Calculated properties

lithium magnesium platinum silicide (LiMgPt<sub>3</sub>Si) [R3m, #160] / DFT (LDA) (remark: doubtful: it includes the strain energy of another functional's geometry) / formation energy: -0.77 eV/atom
ruthenium telluride (Ru<sub>2</sub>Te<sub>3</sub>) [R-3, #148] / DFT-PBEsol / formation energy: -0.12 eV/atom
C<sub>28</sub>H<sub>16</sub>N<sub>2</sub> [C2/c, #15], pressure: 3 GPa / HSE06+D3(BJ) / computed smallest direct gap: 2.110 eV
gadolinium nickel aluminum germanide (Gd<sub>2</sub>Ni<sub>8</sub>AlGe) [Immm, #71] / DFT-PBEsol / density of states within about 0.4 eV of the Fermi level: 0.652 states/eV per atom / spin polarisation near the Fermi level: 1.69 % / largest spin moment on one atom: 6.957 μB
Mg<sub>4</sub>Ge<sub>4</sub>Te<sub>3</sub>SSe<sub>4</sub> [P1, #1] / PET-OMat-S (machine-learned potential) / shear modulus (Hill average): 21.20 GPa / Young's modulus (Hill average): 54.14 GPa / Poisson's ratio (Hill average): 0.277 / longitudinal speed of sound in a polycrystal: 3.771 km/s / transverse speed of sound in a polycrystal: 2.094 km/s / elastic Debye temperature: 240.7 K
CaMgHg2Zn3S7 [Cm] / DFT-HSE06 / computed band gap: 2.39 eV
RuO4 [C2/c], +2% biaxial strain in the (001) plane / DFT (LDA) / electron effective mass: 2.23 m_e
Ru7Ir [I4/mmm] / SevenNet-0 (machine-learned potential) / volume: 14.1 Å³/atom